DFT results

clean (010)-oriented NiSi surface (Pnma convention, b shorter than a and c), surface Ni atom (bonded to 5 Si; 0.1 Å below the surface's top heavy atom; one of 4 alike) by r²SCAN ΔSCF on r²SCAN+rVV10 geometries (remark: its lab check passed, but had no case like this; the thin slab distorts; the surface is metastable, as it has a lower form; its calibration, in a metal, may not carry over) → core-level Ni 2p3/2 binding energy (from the Fermi level, calibrated to one measured line) 852.82 eV
process e⁻ + AlH(PH₃) → AlH⁻ + PH₃ (DEA, gas phase) by r²SCAN-D4//ωB97X-D3(BJ) (remark: not checked against measurements) → thermochemical threshold energy at 0 K -0.05 eV
gas-phase dissociative electron attachment e⁻ + CdMe → Cd + CH3⁻ by CCSD(T)//ωB97X-D3(BJ) (remark: not checked against measurements) → thermochemical threshold energy at 0 K 0.29 eV
Cl substituting for Si at the coincidence interface of B20 CoSi(001) with Ti(0001), interfacial solute density of one atom per 1.15 nm², 6:15 surface cells in coincidence at 0°, titanium layer strained by 3.4% and -0.5% by RPBE (remark: the same calculation in r2SCAN missed its lab check; an idealized interface, with no sites tried inside the Ti; the partner has distorted; a lower structure may exist; a lower, rearranged form isn't counted; the interface was relaxed in a higher electronic state; the conductor would break within itself first) → Rice-Wang change in the work of separation per solute atom (negative if embrittling) (solute on the Ti fracture surface) -2.54 eV
amorphous In-Ga-Zn-O (In:Ga:Zn = 5:1:6), Ga atom (bonded to 4 O; 3.73 Å from the defect) at interstitial H (charge -1; as H on metal; nearest metals Zn at 1.6 Å, In at 2.0 Å, Zn at 3.0 Å, Ga at 3.1 Å and Zn at 3.2 Å) by LAK on r²SCAN geometries (remark: such values missed their lab check; a learned potential made the glass; usually not the lowest form at this charge) → quadrupole coupling C_Q of ⁷¹Ga 22.5 MHz
GaN (P63mc) with Ge on 6.25% of the Ga sites (2.7×10²¹ cm⁻³), periodic array of neutral dopants, at the undoped r2SCAN lattice, no spin-orbit coupling by HSE06 on r²SCAN geometries (remark: not checked against measurements) → band velocity relative to the undoped band's (corrected for the array's band folding, at the Fermi surface) 1.05, spectral weight kept by the unfolded band (at the Fermi surface) 90 %, share of the band on Ge (at the Fermi surface) 8.7 %, share of the band on the replaced atom before doping (at the Fermi surface) 2.1 %
amorphous In-Ga-Zn-O (In:Ga:Zn = 10:1:1), O atom (bonded to 4 In; 3.72 Å from the defect) at an O vacancy holding one H (charge +1; as H on metal; the missing O was bonded to 4 In; nearest metals In at 2.2 Å, In at 2.2 Å, In at 2.5 Å, In at 3.1 Å and Zn at 3.4 Å) by r2SCAN (remark: such values missed their lab check; a learned potential made the glass) → quadrupole coupling C_Q of ¹⁷O -1.25 MHz, field-gradient asymmetry η 0.86
(110) surface of molybdenum with a 2×1 superstructure of oxygen in threefold hollows at half-monolayer coverage, C atom (bonded to H and 2 C; one of 3 alike) of intact adsorbed pyridine, 0.89 nm⁻² coverage by r²SCAN+rVV10 → bond length C-H 1.08 Å, shortest bond length C-C 1.38 Å, longest bond length C-C 1.39 Å, height above the adsorbate-free surface's top heavy atom 2.7 Å
interstitially incorporated C close to where the SiO₂ film meets the 4H-SiC(112̄0) substrate, 2.2 Å from interface 1 in the amorphous SiO₂ layer, with 1 O and 1 Si nearest neighbors at charge +2 versus 1 O and 2 Si at charge -2 by HSE06 (remark: one site in one model; this method missed its lab check) → isotropic C-13 hyperfine coupling of the atom with the most spin (charge state -1) 31.7 MHz
gaseous YH(NHMe)2, name: hydridobis(methylamido)yttrium by PBE0-D3(BJ)//ωB97X-D3(BJ) (remark: not checked against measurements) → vertical ionization energy 7.84 eV, adiabatic ionization energy 7.47 eV, adiabatic electron affinity 0.45 eV, anion vertical detachment energy 0.72 eV
GaP (F4̄3m, no. 216), 1/2[11̄0](111) slip, glide-type plane, not shuffle by LDA on r²SCAN geometries (remark: not checked against measurements) → unstable stacking fault energy (also relaxed sideways) 1479 mJ/m²
adsorbed HCl on 4H-SiC(0001):OH with every surface Si site bearing one OH, associative (non-dissociative) adsorption at 1.02 nm⁻² by CCSD(T)-corrected RPA+rSE//r²SCAN+rVV10 (remark: not checked against measurements; an idealized termination) → adsorption energy (negative if bound) -0.26 eV
a-InGaZnO₄ model prepared by cooling at 270 K/ps, In atom (bonded to 6 O; 3.67 Å from the defect) at an O vacancy (charge +2; the missing O was bonded to 1 In, 1 Ga and 2 Zn; nearest metals In at 2.4 Å, Zn at 2.4 Å, Ga at 2.6 Å, Zn at 3.0 Å and Zn at 3.2 Å) by r2SCAN (remark: not checked against measurements; a learned potential made the glass; without the cell's charged background, about 0.2 eV higher per unit of positive charge; with the core hole its sign may differ) → initial-state In 1s binding-energy shift (relative to its element's mean in the defect-free film) 0.04 eV, initial-state In 1s binding-energy shift (relative to the same atom without the defect) 0.15 eV
reaction of aqueous SiF(OH)₃ with HF to form SiF₂(OH)₂(H₂O) by r²SCAN-D4/SMD//B3LYP-D4 with 12 explicit outer waters (remark: not checked against measurements, and ωB97M-V/SMD's mean absolute error on binding constants is 1.8 log units) → log10 of the equilibrium constant at 25 °C -0.9
β-Si₃N₄(0001) with 6.0 NH₂ and 6.0 NH per nm² and atomic Cl adsorbed, adsorbate density 0.67 nm^-2 by rev-vdW-DF2//r²SCAN+rVV10 (remark: not checked against measurements; a self-trapped state could be lower; the gap nearly closes, so it's sensitive to the cell and method) → adsorption energy (negative if bound) -1.59 eV, adsorption energy (against half a free Cl2 molecule) -0.18 eV
Ge (Fd-3m), slip by 1/6[11-2] on (111), in the glide set, beside an intrinsic fault, as in twinning by HSE06 on r²SCAN geometries (remark: not checked against measurements; the cell has little or no gap) → unstable stacking fault energy (relaxed only along the normal, relative to the perfect crystal) 1751 mJ/m², fault energy after the whole slip (relaxed only along the normal, relative to the perfect crystal) 55.3 mJ/m²
free pair of neutral neon and sulfur atoms, lowest state found, E(AB) − E(A) − E(B) by scalar-relativistic PBE0 (remark: not checked against measurements) → interaction energy (0.35 Å apart) 1054.9 eV, interaction energy (0.4 Å apart) 767.2 eV, interaction energy (0.45 Å apart) 580.7 eV, interaction energy (0.5 Å apart) 452.5 eV, interaction energy (0.6 Å apart) 263.8 eV, interaction energy (0.7 Å apart) 149.8 eV
non-crystalline SiO₂ with 4.1 surface OH groups per square nanometer, dimethylbis(methylcyclopentadienyl)hafnium adsorbed on a full inhibitor layer of bis(dimethylamino)dimethylsilane (bound by SiMe2(NMe2)2 + H* → SiC4H12N* + C2H7N; 2.1 per nm²), less one molecule per cell,, surface cell area 1.45 nm², p = 10 Pa by transition-state theory on optB88-vdW//r²SCAN+rVV10 (remark: not checked against measurements; one patch of a glass that a learned potential made; the reference layer relaxed to a lower form; the slab has a lower form; with estimated vibrations) → log10 of the equilibrium fractional coverage by the intact molecule, ignoring reactions (250 °C) -3.5
N vacancy close to the GaN(0001)/Al₂O₃ interface, 3.5 Å into the GaN from interface 2, the N face, (000-1), of GaN against Al2O3, at a site bonded to 4 Ga, Fermi level at the VBM of GaN, against N2 molecules by HISS (remark: one site in one model; not checked against measurements) → formation energy (charge +2) -0.18 eV, formation energy (charge +1) 0.84 eV, formation energy (charge 0) 4.46 eV, formation energy (charge -1) 8.02 eV
TiN(111), with a full layer of O in the places of the next N, and H on one O in three, MoCl5 adsorbed, 0.93 nm² cell by r²SCAN+rVV10 (remark: not checked against measurements; includes a rearrangement of the surface) → molecular adsorption energy (negative if bound) -2.29 eV
the reaction cyclo[C(CH3)CH2CH2CH2CH2]* → cyclo[C(CH3)CH2CH2CH2CH]* + H* on Ru(0001) by harmonic transition-state theory on RPBE//rev-vdW-DF2 → log10 of the forward rate constant in s⁻¹ (200 °C) 11.6, log10 of the forward rate constant in s⁻¹ (300 °C) 12.0, log10 of the forward rate constant in s⁻¹ (400 °C) 12.2, log10 of the backward rate constant in s⁻¹ (300 °C, per site at unit coverages) 5.5
gas-phase reaction WF6(SMe2) → WF6 + Me2S by ωB97M-V//PBE0-D3(BJ) (remark: this method missed its lab check) → bond dissociation enthalpy at 298 K 15.7 kJ/mol, Gibbs energy of reaction at 298 K and 1 bar -31 kJ/mol, Gibbs energy of reaction at 500 K and 1 bar -63 kJ/mol, Gibbs energy of reaction at 700 K and 1 bar -95 kJ/mol
Si nitride Si-N scission by H₃PO₄ (Si(NHSiH₃)₂(NH₂)-NHSiH₃ cluster, aqueous phase), associative pathway, 3 additional explicit waters, etchant concentration 1 mol/L by LC-ωPBE-D3(BJ)/SMD//B3LYP-D4 (remark: this method missed its lab check) → Gibbs energy of the product complex relative to the separated reactants (25 °C) -62.0 kJ/mol
reaction SiH* → H* + Si* on Si-terminated MnP-type RhSi(011) (axes b < a < c) by rev-vdW-DF2 (remark: not checked against measurements) → reaction energy (each species adsorbed separately) -0.23 eV
gaseous RhH⁺, doublet, cation of: rhodium monohydride by ωB97X-D3(BJ) → Hirshfeld charge on the Rh atom 0.95 e, Hirshfeld charge on the H atom 0.05 e, Hirshfeld spin population on the Rh atom 1.05, Hirshfeld spin population on the H atom -0.06
the reaction cyclo[CH2CH2CH2CH2CH2CH2CH2CH]* → cyclo[CH2CH2CH2CH2CH2CH2CHCH]* + H* on Si-terminated PtSi(011) (axes b < a < c) by harmonic transition-state theory on RPBE//rev-vdW-DF2 → log10 of the forward rate constant in s⁻¹ (200 °C) -0.7, log10 of the forward rate constant in s⁻¹ (300 °C) 1.7, log10 of the forward rate constant in s⁻¹ (400 °C) 3.4, log10 of the backward rate constant in s⁻¹ (300 °C, per site at unit coverages) -1.4
one carbon atom replacing a host atom in the outermost atomic plane of the stepped (211) face of iridium, optimized geometry has C off its nominal site by rev-vdW-DF2 (remark: this method missed its lab check on pure metals) → substitution energy (C taken from gaseous CH4 minus 2 H2, Ir returned to solid Ir) 1.73 eV, segregation energy (from the like site 4.6 Å deep, negative if this site is favored) -2.57 eV
NbSi₂ (P6₄22, no. 181), (112̄1) face, outer planes as cut: NbSi2/Si/NbSi/Si at depths of 0.0/0.3/0.4/1.8 Å by RPBE//rev-vdW-DF2 (remark: not checked against measurements) → surface energy 2.3 J/m2
TiP (P6₃/mmc, no. 194), geometry optimized at the r²SCAN level by HSE06 → ballistic conductance per area (across the (0001) plane) 0.260 ×10¹⁵ S/m², ballistic conductance per area (across the (10-10) plane) 0.329 ×10¹⁵ S/m², ballistic conductance per area (across the (11-20) plane) 0.340 ×10¹⁵ S/m², ballistic conductance per area (across the (10-11) plane) 0.327 ×10¹⁵ S/m²
amorphous In-Ga-Zn-O (In:Ga:Zn = 3:1:2), In atom (neighbours O at 2.05, 2.12, 2.18, 2.23, 2.27 and 2.35 Å; nearest metal Zn at 3.07 Å), pristine, quenched model 6 by HSE06 ΔSCF on r²SCAN geometries (remark: not checked against measurements; a learned potential made the glass) → core-level In 3d binding-energy shift (relative to its element's mean in the defect-free film) -0.10 eV
single Ru impurity in organosilicate low-k glass (SiCOH) with one methyl group for each three Si, for q = 0, averaged over cells with only the lowest-energy site of each counted by r2SCAN (remark: this method missed its lab check; the glass is a bond-switching model) → distance from Ru to its nearest atom 1.72 Å
Si(100)-(2×1) slab fully H-capped at the dimers, one H per dimer atom, etch step (*Ge)2(*SiH)SiH + HCl(g) → (*Ge)2SiHCl + *SiH2 (HCl breaking the Si-Si dimer bond; Ge in place of two of the site's Si neighbours), 1.18 nm² surface cell by rev-vdW-DF2//r²SCAN+rVV10 (remark: not checked against measurements) → adsorption energy before reaction (negative if bound) -0.14 eV, reaction energy (from the separated reactants to the product) -0.92 eV